* FeSi2 (iron disilicide) in P4/mmm, -2.4% equibiaxial strain in (001), other strain components zero: DFT-r2SCAN electronic density of states near the Fermi level (within about 0.2 eV) 0.343 states/eV per atom, mean Fermi speed 2.873 10⁵ m/s, total energy per atom referenced to zero strain 21.38 meV/atom, mean in-plane normal stress in the tension-positive convention -12.40 GPa
* Sr2CuZn in R3m, constrained to the Sr2PtZn lattice: DFT-r2SCAN average nearest-neighbor distance 2.904 Å, average Cu-site bond length (3 nearest neighbors) 2.549 Å
* CuTl3P2Te2 in P-4m2: DFT-PBEsol (remark: without LO-TO splitting) highest-frequency Γ mode without LO–TO splitting 272 cm-1
* TiGa in Amm2: DFT-r2SCAN crystal density 6.266 g/cm³, average nearest-neighbor distance 2.727 Å, cell parameter a 2.806 Å, cell length b 13.90 Å, unit-cell parameter c 4.793 Å, minimum nearest-neighbour distance for Ga 2.700 Å
* PbSi3CGe3 in Pmm2: vdW-DF3-opt2 cell volume per atom 20.5 Å³/atom
* In3WTe2 in I4/mmm: DFT-r2SCAN (remark: doubtful: the cell is unstable against strain in DFT) elastic tensor component C11 68.10 GPa, elastic tensor component C12 92.00 GPa, elastic tensor component C13 9.88 GPa, elastic tensor component C33 24.36 GPa, elastic tensor component C44 9.64 GPa
* Cs2CaCd2Te4 in C2/m: r2SCAN+SOC (remark: doubtful: it includes the strain energy of another functional's geometry) formation energy -1.17 eV/atom
* TaWRu4Ag2 in C2/m, on the lattice of TaWRu4Ir2: DFT-HSE06 theoretical band gap 0.00 eV